DFT results

amorphous multicomponent oxide with In, Ga and Zn cations in a mole ratio of 2:1:1, In atom (neighbours O at 1.97, 2.04, 2.07 and 2.23 Å; nearest metal In at 3.16 Å; 2.47 Å from the defect) at an O vacancy (charge +2; the missing O was bonded to 2 In and 1 Zn; nearest metals In at 2.5 Å, In at 2.5 Å, Zn at 2.6 Å, Ga at 2.7 Å and Ga at 3.4 Å) by LAK on r2SCAN geometries (remark: such values missed their lab check, which had only other elements; a learned potential made the glass) → ¹¹⁵In C_Q 459 MHz, EFG asymmetry parameter η 0.88
non-crystalline In-Ga oxide of metal composition In:Ga = 3:1, In atom (bonded to 6 O; 2.71 Å from the defect) at an O vacancy holding one H (charge -1; as H on metal; the missing O was bonded to 1 In and 2 Ga; nearest metals Ga at 1.7 Å, Ga at 1.9 Å, In at 2.0 Å, In at 3.2 Å and Ga at 3.2 Å) by r2SCAN meta-GGA (remark: such values missed their lab check, which had only other elements; a learned potential made the glass; it may ionize in a larger cell; metals trap two of the electrons, and in HSE06 such forms are almost never as stable as charge +1) → ¹¹⁵In C_Q -200 MHz, EFG asymmetry parameter η 0.45
non-crystalline In-Ga oxide of metal composition In:Ga = 2:1, In atom (bonded to 7 O; to 6 O without the defect; 3.46 Å from the defect) at an O vacancy holding two H (charge 0; as two H on metals; the missing O was bonded to 4 In; nearest metals In at 2.1 Å, In at 2.2 Å, In at 2.6 Å, In at 2.6 Å and In at 3.5 Å) by HSE06 on r2SCAN geometries (remark: such values missed their lab check, which had only other elements; a learned potential made the glass) → ¹¹⁵In C_Q -147 MHz
a-InGaZnO<sub>4</sub> (cooling rate 270 K/ps), In atom (bonded to 6 O; 2.69 Å from the defect) at interstitial H (charge -1; as a hydroxyl; nearest metals Zn at 2.5 Å, In at 2.7 Å, Ga at 2.9 Å, In at 3.0 Å and In at 3.0 Å) by LAK on r2SCAN geometries (remark: such values missed their lab check, which had only other elements; a learned potential made the glass; it may ionize in a larger cell; metals trap two of the electrons, and in HSE06 such forms are almost never as stable as charge +1) → ¹¹⁵In C_Q 97 MHz